Simulation summary

With HSE, we obtain for HfMoN₂F₂ in P4̄m2 a highest spin magnetic moment among all atomic sites of 1.804 μB.

Calculations on ordered Cd₀.₅Zn₀.₅Se in P3m1 (uniaxial strain ∥ [0001]: +1.5%) with PBE+D3(BJ) yield a hole conductivity effective mass (directional harmonic mean) of 0.198 mₑ, an elastic strain energy of 1.371 meV/atom and a σ (uniaxial, tension positive) of 1.058 GPa.

Calculations on Sr₂ZrHfO₆ in P4/mmm (lattice parameters set to Sr₂ZrTiO₆ values) with r²SCAN yield an electron effective mass m* of 0.50 mₑ.

Calculations on MgPbO₂ in P4mm with HSE06@PBE yield a theoretical minimum vertical band gap of 2.663 eV.

With DFT-LDA, we obtain for cadmium chloride in R3̄m a lowest q = 0 optical phonon frequency ν_opt (minus sign if imaginary) of 137.4 cm-1.

Calculations on NiCd₄ in I4/mmm with GGA-PBEsol yield a lowest q = 0 optical phonon frequency ν_opt (minus sign if imaginary) of 49.46 cm-1.

With HSE, we obtain for CuAgCr₂Ti₂S₈ in Imm2 (uniaxial strain ∥ [100]: +2%) a theoretical band gap E_g of 0.57 eV.

Calculations on ordered Sc₀.₅Al₀.₅N in Cm with optB88-vdW (remark: doubtful: it includes the strain energy of another functional's geometry) yield an E_form of -1.80 eV/atom.

Calculations on Co2PdGe in Fm-3m with GGA-PBEsol (remark: without LO-TO splitting) yield a highest Γ-point phonon frequency of 246 cm-1.

Calculations on CuAu-ordered Ga₀.₅Al₀.₅N with mBJ yield a theoretical minimum vertical band gap of 3.745 eV.

Calculations on RuNi₂Si₆ in P3̄m1 with PET-OMat-S (machine-learned potential) (remark: without LO-TO splitting) yield a highest Γ-point phonon frequency of 365 cm-1.

Calculations on Ba₂Sb₂O₅ in P2₁/c (+2% biaxial strain parallel to (001)) with HSE06@PBE yield a theoretical band gap E_g of 2.65 eV.

Calculations on ZrTiIr4 in F-43m with revPBE yield a density of states within about 0.2 eV of the Fermi energy of 1.085 states/eV per atom.

Calculations on Mg₇Nb in Fm3̄m with MACE-MPA-0 (machine-learned potential) yield a longitudinal acoustic velocity (polycrystalline average) of 5.526 km/s, an aggregate shear-wave velocity V_S of 2.931 km/s and a Debye temperature from elastic constants of 351.4 K.

Calculations on a sheet of BN (+0.75% biaxial strain in its plane) with HSEsol yield a theoretical minimum vertical band gap of 5.996 eV.

Calculations on CrMnO₄ in Cmmm with GGA-PBE yield a lattice parameter a of 6.280 Å, a cell parameter along the b axis of 6.288 Å, a c of 2.887 Å, a density of 4.979 g/cm3 and a mean NN distance of 1.895 Å.